Calculated properties

Formula  Space group  Case  Method  Computed band gap [eV]
AgNaH2O2  Pma2, No. 28  -  HSE06@PBE  2.7
Al5Cu3  Pmm2, No. 25  under uniaxial strain of -2.25% in the [001] direction, other dimensions fixed  PBE  0.0
Al2Ga3InN6  Pm, No. 6  ε_[010] = +2%, uniaxial  HSE06@PBE  2.7
MoW3O12  P4, No. 75  biaxially strained by -3% in the (001) plane, cell otherwise fixed  r2SCAN+rVV10  1.4
Sn2CaBaO6  P4/mmm, No. 123  -2.4% (001) biaxial strain  LDA  2.0
CuMgO2  P-6m2, No. 187  -  PBE+U  0.0
VBiBa2O6  P4/mmm, No. 123  -  HSE06  0.0
PtCdCl6  R-3, No. 148  -  HSE06@PBE  2.7
Ge2O3H2  R-3, No. 148  -  rev-vdW-DF2  4.2
GaMnCu2Se4  I-4, No. 82  +1.6% (001) biaxial strain  PBEsol  0.0
TaPt2Si  Pmc21, No. 26  ε_[001] = +0.75%, uniaxial  PBE  0.0
Al2AsSb  P-4m2  -  GW (G₀W₀@PBE)  1.1